Computed values

Calculations on gaseous IrF(NH2) (name: amidofluoroiridium) with ωB97M-V//ωB97X-D3(BJ) (remark: a ground state's spin is unsure; spin-contaminated) yield a negative-ion energy change on relaxing from the neutral's geometry of -0.40 eV.

With ωB97M-V//ωB97X-D3(BJ), we obtain for gaseous InMe(AsH3) (name: (arsine)(methyl)indium) (remark: more diffuse functions might bind the anion more) a negative-ion energy change on relaxing from the neutral's geometry of -0.01 eV.